DFT (LDA) run on Cu₂O (Pn3̄m) (remark: doubtful: it includes the strain energy of another functional's geometry) finished: formation energy per atom = -0.46 eV per atom [expt.: formation enthalpy = -168.6 kJ/mol (cuprite, 298 K)]